crystal; system; functional; remark; result
LaCl3(10-10) facet; reaction La* + DME(g) → La(DME)* (DME = 1,2-dimethoxyethane) at a top La atom (originally bonded to 8 Cl), 1.96 nm² supercell; RPBE//r2SCAN+rVV10; not checked against measurements; reaction energy of ligand uptake 0.05 eV
regular (non-defect) N atom near the Si3N4-on-Si(001) interface; 2.3 Å into the amorphous Si3N4 from interface 2, total charge +1, reaction: H in a bond of the channel → H on the interface's N; r2SCAN + harmonic transition-state theory; "one path at one site in one model; only H's modes are counted; no tunnelling; not checked against measurements"; "forward H/D kinetic isotope effect at 125 °C 2.4; forward H/D kinetic isotope effect at 400 °C 1.8; reverse-rate isotope ratio, H over D, at T = 125 °C 5.2; reverse-rate isotope ratio, H over D, at T = 400 °C 2.6"